[PET-OMat-S (machine-learned potential)] rock-salt CaO (Fm-3m), Bi substituting for Ca, 1 in 16: energy of substitution = 5.48 eV
[r²SCAN+D3(BJ)] In3Ga3S2Te4 (Cm), Zn_{Ga} defect (site 2 of 3), 1 in 9: energy of substitution = 0.79 eV
[PBEsol] GeS2 (I-42d), Cd substituting for Ge, 1 in 10 (remark: doubtful): energy of substitution = 2.27 eV
[r²SCAN+rVV10] ZrNi2Ge3 (I4/mmm), Sn_{Ge} defect (7-fold site), 1 in 12: energy of substitution = 0.56 eV
[r2SCAN] spinel GeCu2O4 (I4_1/amd), P_{Cu} defect, 1 in 8: energy of substitution = 0.92 eV
[HSE06] Mg4Pt5Al (P4/mmm), In_{Al} defect, 1 in 4: energy of substitution = 1.84 eV
[r2SCAN] HfOsP (P31m), Se substituting for P (next to 6 Hf and 3 Os), 1 in 9: energy of substitution = 2.02 eV
[r2SCAN] CdAs2 (I4_122), Cl_{As} defect, 1 in 16: energy of substitution = 0.59 eV
[r2SCAN] Ta3Ir (Pm-3n), Mn_{Ta} defect, 1 in 24 (remark: doubtful): energy of substitution = 0.85 eV
[HSE06] ZnGa2O4 (Imma), Mg_{Zn} defect, 1 in 4: energy of substitution = -2.92 eV
[PBEsol] La2Au3Cu (Pmm2), Cd_{Au} defect (next to 3 Au), 1 in 12: energy of substitution = 0.62 eV
[MACE-MPA-0 (machine-learned potential)] Mn3Fe2Ge3 (P6_3/mcm), Os_{Fe} defect, 1 in 8: energy of substitution = 0.63 eV